Within MACE-MPA-0 (machine-learned potential), the Mo_Nb defect (site 1 of 2) in Nb3Ti5N8 (#2) (1 in 6) is found to have a ΔE_sub of 1.52 eV.
Within r2SCAN+SOC, the La_Lu defect in CuLuSi (#194) (1 in 8) (remark: doubtful: it includes the strain energy of another functional's geometry) is found to have a ΔE_sub of 0.41 eV.